When Al1 Fe1 O3 in Amm2 is calculated with DFT (r2SCAN) (remark: not the ground state; doubtful; without LO-TO splitting), the highest zone-center phonon is 738 cm-1.
When ordered Cd0.5Hg0.5Se in Cm (+1.5% (001) biaxial strain) is calculated with N12, the lowest optical phonon at the zone centre (negative if imaginary) is 22.94 cm⁻¹.
We ran rVV10 on Ag1 Cs3 K2 Sb2 in R-3m and found that its volume is 41.8 Å³/atom.
We ran LDA+U on Cr1 Ga2 O4 in P-3m1 and found that its computed band gap is 0.00 eV.
When LuAuSi in P63/mmc is calculated with r2SCAN+D3(BJ) (remark: doubtful), the density of states within about 0.2 eV of the Fermi level is 0.305 states/eV per atom.
We ran r2SCAN+rVV10 on ScTiZn4Al2 in P4/mmm and found that its formation energy is -0.20 eV/atom.
We ran PET-OMAD-S (machine-learned potential) on Ru2CuAl in Pmmm and found that its bulk modulus is 217 GPa.
We ran DFT (PBEsol) on ordered BeZnSe0.5S1.5 in C2 (remark: without LO-TO splitting) and found that its highest zone-center phonon is 560 cm-1.
When Si in Ia-3 (at 2 GPa) is calculated with GFN1-xTB (tight binding), the lowest optical phonon at the zone centre (negative if imaginary) is 137.7 cm⁻¹.
When Au7 Ga1 in Fm-3m is calculated with DFT (PBEsol) (remark: without LO-TO splitting), the highest zone-center phonon is 158 cm-1.
When ordered Cd0.6Mg0.4Se0.4Te0.6 in R3m is calculated with DFT (PBEsol), the bulk modulus is 42 GPa.
We ran DFT (r2SCAN) on Au2 In1 in Cmcm (remark: doubtful: it relaxed to a cell whose proportions differ from the given one's by over 8%) and found that its formation energy is -0.16 eV/atom.